Within r2SCAN, a Zn atom (neighbours O at 1.92, 1.96 and 2.15 Å; H at 1.61 Å; nearest metal Zn at 2.83 Å; 1.61 Å from the defect) at interstitial H (charge -1; as H on metal; nearest metals Zn at 1.6 Å, Zn at 1.7 Å, Zn at 2.9 Å, Zn at 3.1 Å and In at 3.3 Å) in amorphous InGaZnO4 of low density (5.53 g/cm³) (remark: such values missed their lab check; a learned potential made the glass; usually not the lowest form at this charge) is found to have a ⁶⁷Zn C_Q of 24.6 MHz and an electric field gradient asymmetry parameter of 0.56.

The reaction SiCl2* → SiCl* + Cl* (decomposition of an adsorbed fragment; the group's Cl moves to a surface Si atom that is two bonds from its site) bridging the two atoms of one dimer (Si and Si) on otherwise clean Si(001)-2×1 (2.36 nm² cell) was studied in HSE06-D3(BJ)//r2SCAN+rVV10 (remark: not checked against measurements; a state with two lone dangling bonds may have a lower, spin-polarized form), where its reaction energy ΔE equals 0.01 eV.

Within optB88-vdW on rev-vdW-DF2 geometries, an ordered monolayer of the phosphonic acid C18H39O3P (R-PO(OH)2 → RPO3* + H2, R = octadecyl) on bare Cu(111) (5.21 molecules per nm², 2 per cell) (remark: this kind of calculation missed its lab check; such changes were mostly too negative; noisy by about 0.05 eV; includes a rearrangement of the surface) is found to have a ΔΦ of -0.54 eV.

Within harmonic transition-state theory on r2SCAN+rVV10//rev-vdW-DF2, the reaction Ru(cyclo[CH2CHCHCHCHCH])(cymene)* → Ru(cymene)* + cyclo[CH2CHCHCHCHCH]* on Ru(0001) (cymene: p-cymene) (remark: the same calculation in rev-vdW-DF2 missed its lab check on barriers; the barrier may be far too high, as the path may not begin at the reactant's lowest pose; no saddle, as the path falls straight to the products) is found to have a base-10 logarithm of the forward reaction rate constant in s⁻¹ at 200 °C of -0.5, a base-10 logarithm of the forward reaction rate constant in s⁻¹ at 300 °C of 1.9, a base-10 logarithm of the forward reaction rate constant in s⁻¹ at 400 °C of 3.6 and a 300 °C reverse rate constant per site at unit coverages, log10(k/s⁻¹) of -3.1.

F on O's site next to interstitial F in alpha-quartz SiO2 [P3221] (charge -1, spin 1/2, about C1 symmetry, nucleus: F with 1 Si at 1.67 Å, part of the defect, 2.8 Å from the atom with the most spin) was studied in PBEsol on HSE06 geometries (remark: this charge is never the stable one; in a test radical the isotropic part was over 25% off the all-electron value), where its Fermi contact hyperfine constant for ¹⁹F equals 205 MHz and its b(¹⁹F) in A∥ = a + 2b equals 69.2 MHz.

A $\mathrm{Cr_{Hf}}$ center in baddeleyite-type hafnium oxide (net spin 3 μB at charge -1 and 4 μB at charge -2) was studied in r2SCAN (remark: one vibration describes it poorly; the host also self-traps holes; from an extrapolated curve; such barriers missed their lab check, and real ones can be far lower), where its hole capture barrier E$_b$ (classical, CCD, initial charge state q = -2) equals 1.60 eV and its Marcus barrier height for hole trapping at the defect with charge -2 equals 0.98 eV.

A Ga atom (bonded to 4 O; 3.65 Å from the defect) at an O vacancy holding one H (charge -1; as H on metal; the missing O was bonded to 1 In and 2 Ga; nearest metals Ga at 1.7 Å, In at 1.8 Å, Ga at 2.3 Å, Ga at 3.2 Å and Ga at 3.3 Å) in a-InGaZnO (In:Ga:Zn = 1:4:1) was studied in r2SCAN (remark: not checked against measurements; a learned potential made the glass; metals trap two of the electrons, and in HSE06 such forms are almost never as stable as charge +1; without the cell's charged background, about 0.2 eV higher per unit of positive charge; with the core hole its sign may differ), where its initial-state Ga 1s core-level shift (CLS) from the mean Ga binding energy in the defect-free film equals -0.39 eV and its Ga 1s BE shift (initial state only, same atom, defective minus pristine) equals -0.08 eV.

CuInPt$_2$ [P4/mmm, #123] was studied in r2SCAN (VASP) (remark: not checked against measurements), where its specific Sharvin conductance, (001) plane equals 0.549 ×10¹⁵ S/m², its specific Sharvin conductance, (100) plane equals 0.419 ×10¹⁵ S/m², its specific Sharvin conductance, (110) plane equals 0.413 ×10¹⁵ S/m², its specific Sharvin conductance, (101) plane equals 0.489 ×10¹⁵ S/m², its specific Sharvin conductance, (111) plane equals 0.455 ×10¹⁵ S/m² and its orientation-averaged ballistic conductance per unit area equals 0.473 ×10¹⁵ S/m².

Within r2SCAN-D4/SMD//B3LYP-D4 with no outer waters, the aqueous conversion of [Zr(O2)(OH)2(H2O)2] (roughly trigonal prismatic, singlet, ligand bound by 2 O) to [Zr(HO2)(OH)3(H2O)] (octahedral, singlet, ligand bound by 1 O and 1 OH, protonated at coordinated O) (balanced by liquid water; ligand, in any protonation state: peroxide) (remark: not checked against measurements) is found to have a ΔG° at 25 °C of 12.2 kJ mol⁻¹.

Within HSE06 on r2SCAN geometries, an In atom (bonded to 5 O; 3.67 Å from the defect) at an O vacancy (charge +2; the missing O was bonded to 1 Ga and 3 Zn; nearest metals Zn at 2.2 Å, Zn at 2.4 Å, Ga at 2.7 Å, Zn at 2.9 Å and In at 3.5 Å) in a-InGaZnO (In:Ga:Zn = 1:2:1) (remark: such values missed their lab check, which had only other elements; a learned potential made the glass) is found to have a ¹¹⁵In quadrupolar coupling constant C_Q of -142 MHz.

Within r2SCAN+rVV10, the reaction N-[C3H7Cl2Si]* + Hf(NMe2)4 → N-Hf(NMe2)3* + [C3H7Cl2Si]NMe2 (Hf(NMe2)4 = tetrakis(dimethylamido)hafnium) at a full inhibitor layer of trichloro(propyl)silane (bound by Si(nPr)Cl3 + H* → SiC3H7Cl2* + HCl; 2.6 per nm²), less one molecule per cell, on amorphous Si3N4 with 4.3 NH2 and 4.3 NH per nm² (1.16 nm² cell) (remark: not checked against measurements; a higher saddle may lie on the way; from a constrained structure, not a true saddle; its edge-sharing tetrahedra may be unusually reactive; one patch of a glass that a learned potential made; the slab has a lower form) is found to have a transition-state energy referenced to the reactants at infinite separation of 2.08 eV and a transition-state energy relative to the adsorbed state of 2.72 eV.

CH$_3$NCH$_2$(ads) → CH$_3$NCH(ads) + H(ads) on Ni-terminated δ-Ni$_2$Si(100) (axes b < a < c) was studied in harmonic transition-state theory on rev-vdW-DF2 (remark: this method missed its lab check on barriers), where its base-10 logarithm of the forward reaction rate constant in s⁻¹ at 200 °C equals 9.4, its base-10 logarithm of the forward reaction rate constant in s⁻¹ at 300 °C equals 9.8, its base-10 logarithm of the forward reaction rate constant in s⁻¹ at 400 °C equals 10.2, its 300 °C reverse rate constant per site at unit coverages, log10(k/s⁻¹) equals 9.2 and its log10 of the fraction of gas-phase collisions with the surface that lead to reaction at 300 °C equals 0.0.